PdIn4 [P4/nbm], (101) surface, 8.5 Å film
functional: DFT-LDA
vacuum work function: 4.4 eV

TiPt2, (010) film, about 8 Å thick
functional: WC
vacuum work function: 4.2 eV

LaCoAl(001) [P2₁/c], 10.1-Å-thick slab
functional: HSE
vacuum work function: 3.0 eV

Ta₂Ru₃Al(101) [P4/mmm], 8.8-Å-thick slab
functional: r²SCAN
vacuum work function: 3.7 eV

CaIn₃Bi₂(001) [C2/c], 17.9-Å-thick slab
functional: HSE12
remark: doubtful: the cells may differ in a second way, such as a distortion that only some of them made, so their differences needn't come from the stated change
vacuum work function: 4.0 eV

HfCuGe₂(100) [P4/nmm], 9.4-Å-thick slab
functional: HISS+SOC
vacuum work function: 4.5 eV

CaRuGa₂(001) [Pnma], 8.8-Å-thick slab
functional: GGA-PBEsol
vacuum work function: 3.3 eV

PtNb₂S₆, neutral sulfur vacancy (V_{S}) (site 1 of 3) in a sheet, supercell of 27 atoms
functional: WC
vacuum work function: 5.5 eV

V₅MoMn₄(101) [P4/mmm], 11.3-Å-thick slab
functional: GGA-PBEsol
vacuum work function: 4.1 eV

Mn₂CoZn(110) [P4mm], 4.0-Å-thick slab
functional: HSE
remark: doubtful
vacuum work function: 4.2 eV

LiO₃(010) [Imm2], 12.4-Å-thick slab
functional: optB88-vdW
vacuum work function: 6.7 eV

Y5RuAg4, (101) film, about 10 Å thick (on the ordered crystal's own axes)
functional: r²SCAN
vacuum work function: 3.4 eV

Nb₄N₅(100) [I4/m], 3.4-Å-thick slab
functional: HISS+SOC
vacuum work function: 3.0 eV

HfZr₂CN₂(001) [I4/mmm], 13.8-Å-thick slab
functional: r²SCAN
remark: doubtful
vacuum work function: 2.1 eV

Ag4Zn5 [I4/mmm], (100) surface, 8.2 Å film
functional: r2SCAN+SOC
vacuum work function: 4.2 eV

ScNi₂Zn(110) [P4/mmm], 8.8-Å-thick slab
functional: HSE
vacuum work function: 4.0 eV

La₃Co₂Si₂N₃(100) [I4/mmm], 7.5-Å-thick slab
functional: HSE
vacuum work function: 2.7 eV

HfNiGe₂(100) [P4/nmm], 9.5-Å-thick slab
functional: GGA-PBEsol
vacuum work function: 4.4 eV

Ca₃RhSn₃(001) [C2/m], 14.2-Å-thick slab
functional: r²SCAN
vacuum work function: 3.7 eV

Ca₂AlF₈(100) [C2/m], 4.4-Å-thick slab
functional: mBEEF
vacuum work function: 7.3 eV

Au₂Sn(101) [I4/mmm], 13.6-Å-thick slab
functional: TASK
vacuum work function: 4.1 eV

MoNiB₂, slab cut parallel to the (001) plane, film thickness ~13 Å, plane indexed on the ordered lattice, Pt replacing the outermost Ni atoms
functional: TM
vacuum work function: 5.0 eV

Ti₆C₂N(100) [P4₂/mnm], 5.0-Å-thick slab
functional: HISS
vacuum work function: 2.9 eV

TiNi₅, slab cut parallel to the (010) plane, thickness ~10 Å, Pd replacing the outermost Ni atoms
functional: r²SCAN
vacuum work function: 4.6 eV

Co₈Sn(100) [I4/mmm], 11.3-Å-thick slab
functional: HSE
remark: doubtful: the run may have ended in a false, metastable or unconverged electronic or spin state
vacuum work function: 4.3 eV

Ba₂AuSe(100) [Cmcm], 11.3-Å-thick slab
functional: HISS
vacuum work function: 2.4 eV

YZrZn₂, slab cut parallel to the (110) plane, film thickness ~7 Å, plane indexed on the ordered lattice, La replacing the outermost Y atoms
functional: vdW-DF3-opt1
vacuum work function: 3.3 eV

Ca₂PtAu(110) [P4/mmm], 9.9-Å-thick slab
functional: r²SCAN
vacuum work function: 2.8 eV

CaScAu₄, slab cut parallel to the (110) plane, thickness ~10 Å, Cu replacing the outermost Au atoms
functional: r²SCAN
vacuum work function: 3.2 eV

Hf₂ZrTiTe₈, neutral tellurium vacancy (V_{Te}) (next to 2 Hf and 1 Ti) in a sheet, supercell of 36 atoms
functional: HSE
vacuum work function: 4.6 eV

TaSn₂(100) [Fddd], 5.6-Å-thick slab
functional: GGA-PBEsol
vacuum work function: 4.5 eV

Ba₅AgZn₄(110) [P4/mmm], 5.7-Å-thick slab
functional: DFT-LDA
vacuum work function: 1.1 eV